Simulation summary

r2SCAN ΔSCF on r2SCAN+rVV10 geometries gives a surface O atom (bonded to 2 H and Hf; donating an H bond to Cl, donating an H bond to O; 1.2 Å below the adsorbate-free surface's top heavy atom) beside reacted SiMe2Cl2 (split into C2H6ClSi (on O) and Cl (on Hf)) on amorphous HfO2 with 6.7 OH per nm² (coverage 0.84 per nm²) (remark: its lab check passed, but had no case like this; one small patch, and a learned potential made the glass; other products may be lower) an O 1s core ionization energy (relative to the vacuum level of the surface with no adsorbate, calibrated using one experimental peak) of 537.91 eV, an O 1s chemical shift referenced to the substrate's own O 1s line of 3.56 eV, an O 1s CLS in the initial-state approximation, relative to the substrate peak of 1.96 eV and a relaxation contribution to the O 1s chemical shift with respect to the substrate peak of 1.60 eV.
HSE06 ΔSCF on r2SCAN+rVV10 geometries predicts that an O atom (bonded to H and C, and to Al of the surface) of intact adsorbed EtOH on bare amorphous Al2O3 (coverage 0.90 per nm²) (remark: one small patch, and a learned potential made the glass; at best metastable, as a reacted form is lower) has an O 1s core ionization energy (relative to the vacuum level of the surface with no adsorbate, calibrated using one experimental peak) of 540.54 eV and an O 1s chemical shift referenced to the substrate's own O 1s line of 3.71 eV.
r2SCAN ΔSCF on r2SCAN+rVV10 geometries predicts that a surface O atom (bonded to 2 Zn, and to Sn of the adsorbate; 0.2 Å above the adsorbate-free surface's top heavy atom) beside the adsorbed product of the step O-SnMe3* + H2O → O-SnMe2(OH)* + CH4 (earlier: SnMe4 binds at O-H and loses Me as CH4) on (0001)-oriented wurtzite-phase ZnO, surface-hydroxylated to 5.6 bridging OH groups/nm² (coverage 0.92 × 10¹⁴ cm⁻²) (remark: its lab check passed, but had no case like this; the slab has an unscreened polarization field; the slab's own field lowers the top's lines by roughly 0.2 eV against the substrate's; the product may have lower forms) has an O 1s core ionization energy (relative to the vacuum level of the surface with no adsorbate, calibrated using one experimental peak) of 533.15 eV, an O 1s chemical shift referenced to the substrate's own O 1s line of -0.12 eV and an O 1s CLS in the initial-state approximation, relative to the substrate peak of -0.21 eV.
PBEsol ΔSCF on r2SCAN+rVV10 geometries predicts that an O atom (in a molecule with no bond to the surface; bonded to C; accepting 2 H bonds from O) of intact adsorbed benzaldehyde on Si(100)-(2×1) with every dimer capped by one OH and one H, the OH groups aligned on one side of the row (coverage 0.85 × 10¹⁴ cm⁻²) (remark: its lab check passed, but had no case like this; the surface is metastable, as it has a lower form; at best metastable, as a reacted form is lower; less sure, as electrons probably drifted into a level that the hole pulls down) has an O 1s core ionization energy (relative to the vacuum level of the surface with no adsorbate, calibrated using one experimental peak) of 537.33 eV.
PBEsol ΔSCF on r2SCAN+rVV10 geometries predicts that an O atom (bonded to H and C; donating an H bond to O) of intact adsorbed tBuCOOH on hydroxylated monoclinic ZrO$_{2}$($\bar{1}$11) surface (4.5 bridging OH/nm²) (coverage 0.75 × 10¹⁴ cm⁻²) (remark: its lab check passed, but had no case like this; at best metastable, as a reacted form is lower) has an O 1s core ionization energy (relative to the vacuum level of the surface with no adsorbate, calibrated using one experimental peak) of 538.10 eV and an O 1s chemical shift referenced to the substrate's own O 1s line of 3.27 eV.
PBEsol ΔSCF on r2SCAN+rVV10 geometries gives a surface O atom (bonded to H and Ti, and to Al of the adsorbate; donating an H bond to O; level with the adsorbate-free surface's top heavy atom) beside intact adsorbed AlMe2Cl on hydroxylated anatase TiO$_{2}$(001) at a terminal OH coverage of 4.7 nm⁻² (coverage 0.78 × 10¹⁴ cm⁻²) (remark: its lab check passed, but had no case like this; the real surface's full reconstruction is left out; at best metastable, as a reacted form is lower) an O 1s core ionization energy (relative to the vacuum level of the surface with no adsorbate, calibrated using one experimental peak) of 536.98 eV and an O 1s chemical shift referenced to the substrate's own O 1s line of 1.29 eV.
PBEsol ΔSCF on r2SCAN+rVV10 geometries predicts that a surface O atom (bonded to 3 La, and to Ta of the adsorbate; 0.2 Å below the adsorbate-free surface's top heavy atom) beside the adsorbed product of the step O-H* + O-Ta(NMe2)4* → (O)2Ta(NMe2)3* + HNMe2 (earlier: Ta(NMe2)5 binds at O-H and loses NMe2 as HNMe2) on hydroxyl-covered hexagonal La$_{2}$O$_{3}$(0001) bearing 10.0 OH groups per square nanometer (coverage 0.83 × 10¹⁴ cm⁻²) (remark: its lab check passed, but had no case like this; one of several forms of this termination; the surface is metastable, as it has a lower form; the product may have lower forms; a little less sure, as it converged slowly) has an O 1s core ionization energy (relative to the vacuum level of the surface with no adsorbate, calibrated using one experimental peak) of 532.75 eV.
PBEsol ΔSCF on r2SCAN+rVV10 geometries predicts that an O atom (in C5MoO5; bonded to C; O-C 1.13 Å) of reacted Mo(CO)6 (split into C5MoO5 (on Pt) and CO (on Pt)) on bare Pt(111) surface (coverage 0.94 × 10¹⁴ cm⁻²) (remark: its lab check passed, but had no case like this; other products may be lower; a charge-transfer final state, so the main line may lie higher) has a BE(O 1s) relative to the Fermi edge with single-line experimental calibration of 532.62 eV.
HSE06 ΔSCF on r2SCAN+rVV10 geometries gives an O atom (in C2H6GaO3; bonded to 2 O) of the adsorbed product of the step O-GaMe2* + O3 → O-GaMe(OOOMe)* (earlier: GaMe3 binds at O-H and loses Me as CH4) on α-cristobalite SiO2(101) with 4.9 single silanols per nm² (coverage 0.61 per nm²) (remark: its lab check passed, but had no case like this; the product may have lower forms; less sure, as electrons probably drifted into a level that the hole pulls down) an O 1s core ionization energy (relative to the vacuum level of the surface with no adsorbate, calibrated using one experimental peak) of 540.20 eV and an O 1s chemical shift referenced to the substrate's own O 1s line of 2.25 eV.
PBEsol ΔSCF on r2SCAN geometries predicts that an O atom (bonded to 3 Zr at 2.02 to 2.12 Å; 3.5 Å from the defect's centre; 4.2 Å into the monoclinic ZrO2(010) from the electrode's outer plane) at interstitial F (2.1 Å into the monoclinic ZrO2(010) from the electrode's outer plane) in a stack of TiN(001)/monoclinic ZrO$_{2}$(010)/TiN(001) capacitor with excess oxygen (5.5 atoms/nm²) (remark: atoms' shifts narrowly missed their lab check; one small model of the interface; includes a wider rearrangement of the stack; the oxide's binding energies are probably too high) has an O 1s XPS peak position in binding energy (E$_{F}$ = 0, calibrated to one measured peak) of 530.43 eV.
PBEsol ΔSCF on r2SCAN+rVV10 geometries gives a surface O atom (bonded to H and 3 In; 0.7 Å below the adsorbate-free surface's top heavy atom) beside reacted HCl (split into Cl (on In) and H (on O)) on fluorinated bixbyite-type In$_{2}$O$_{3}$(111) with 3.4 F atoms/nm² in bridge sites (coverage 0.56 × 10¹⁴ cm⁻²) (remark: its lab check passed, but had no case like this; other products may be lower) an O 1s core ionization energy (relative to the vacuum level of the surface with no adsorbate, calibrated using one experimental peak) of 538.13 eV and an O 1s chemical shift referenced to the substrate's own O 1s line of 2.55 eV.
HSE06 ΔSCF on r2SCAN+rVV10 geometries gives a surface O atom (bonded to Ga, and to Mo of the adsorbate; 1.3 Å below the adsorbate-free surface's top heavy atom; one of 2 alike) beside the adsorbed product of the step O-H* + O-MoF5* → (O)2MoF4* + HF (earlier: MoF6 binds at O-H and loses F as HF) on a-InGaZnO$_{4}$ (6.9 OH/nm²) (coverage 0.86 × 10¹⁴ cm⁻²) (remark: its lab check passed, but had no case like this; one small patch, and a learned potential made the glass; the surface is metastable, as it has a lower form; the product may have lower forms; less sure, as electrons probably drifted into a level that the hole pulls down) an O 1s core ionization energy (relative to the vacuum level of the surface with no adsorbate, calibrated using one experimental peak) of 536.56 eV and an O 1s chemical shift referenced to the substrate's own O 1s line of 2.03 eV.
PBEsol ΔSCF on r2SCAN+rVV10 geometries predicts that a surface O atom (bonded to Cu, and to C and Al of the adsorbate; 1.2 Å above the adsorbate-free surface's top heavy atom) beside reacted AlMe3 (split into CH3Al (on O), CH3 (on O) and CH3CuO (with CuO from the slab, with no bond to the surface)) on bare Cu2O(111) (coverage 0.81 per nm²) (remark: its lab check passed, but had no case like this; another termination may be more stable; the surface is metastable, as it has a lower form; includes a rearrangement of the slab; other products may be lower) has an O 1s core ionization energy (relative to the vacuum level of the surface with no adsorbate, calibrated using one experimental peak) of 536.56 eV and an O 1s chemical shift referenced to the substrate's own O 1s line of 0.56 eV.
PBEsol ΔSCF on r2SCAN+rVV10 geometries predicts that a surface O atom (bonded to Si, and to Al of the adsorbate; accepting an H bond from N; 0.1 Å below the adsorbate-free surface's top heavy atom) beside intact adsorbed AlMe2Cl on OH/NH-terminated β-Si$_{3}$N$_{4}$(0001) with 6.0 OH nm⁻² and 6.0 NH nm⁻² (coverage 0.67 × 10¹⁴ cm⁻²) (remark: its lab check passed, but had no case like this; the surface is metastable, as it has a lower form; a bond of the surface opens) has an O 1s core ionization energy (relative to the vacuum level of the surface with no adsorbate, calibrated using one experimental peak) of 536.37 eV.
r2SCAN ΔSCF on r2SCAN+rVV10 geometries predicts that a surface O atom (bonded to 3 Ru, and to Hf of the adsorbate; 0.1 Å above the adsorbate-free surface's top heavy atom) beside intact adsorbed Hf(MeCp)2Me(OMe) on O-precovered Ru(0001) (0.25 ML, hcp sites, 2×2) (coverage 0.57 × 10¹⁴ cm⁻²) (remark: its lab check passed, but had no case like this; at best metastable, as a reacted form is lower) has a BE(O 1s) relative to the Fermi edge with single-line experimental calibration of 530.51 eV.
HSE06 ΔSCF on r2SCAN+rVV10 geometries predicts that a surface O atom (bonded to 2 H and Al; donating 2 H bonds to O; level with the adsorbate-free surface's top heavy atom) beside reacted WF6 (turned into F6OW (with O from the slab, on Al)) on (10$\bar{1}$0) surface of AlN with one OH group bound to each outermost aluminum atom and one hydrogen atom to each outermost nitrogen atom (coverage 1.08 × 10¹⁴ cm⁻²) (remark: its lab check passed, but had no case like this; the surface is metastable, as it has a lower form; other products may be lower) has an O 1s core ionization energy (relative to the vacuum level of the surface with no adsorbate, calibrated using one experimental peak) of 538.95 eV.